ABC-type thermal ALD of Pt on Pt(111) (A = Pt(CH3)2(CO)2, B = NH3, C = H2), doses: 10 Pa for 2 s then 100 Pa for 10 s then 100 Pa for 10 s, with 5 s purges
functional: a mean-field microkinetic model on optB88-vdW//rev-vdW-DF2 (worse than guessing on published processes)
remark: this model missed its lab check; the model has no sink for the precursor's carbon, so any that stays limits growth; saturation is unsure, as dense layers rebuild the surface; self-limited growth, with solid C favoured
net Pt growth per cycle at 100 °C: 7.4 atoms/nm²
net Pt growth per cycle at 200 °C: 7.5 atoms/nm²